formula	system	functional	remark	net s spin on the atom (in its PAW sphere) [electrons]	net p spin on the atom (in its PAW sphere) [electrons]	net d spin on the atom (in its PAW sphere) [electrons]
low-density non-crystalline InGaZnO4 (mass density 5.53 g/cm³)	Zn atom (neighbours O at 1.91, 1.92 and 2.01 Å; H at 1.77 Å; nearest metal Zn at 3.13 Å; 1.77 Å from the defect) at an O vacancy holding two H (charge +1; as two H on metals; the missing O was bonded to 1 Ga and 2 Zn; nearest metals Zn at 1.8 Å, Ga at 2.2 Å, Zn at 2.5 Å, Zn at 3.3 Å and Ga at 3.7 Å)	r2SCAN	a learned potential made the glass; the structure isn't a minimum in HSE06; this form is never the stable one in HSE06	-0.007	0.011	0.048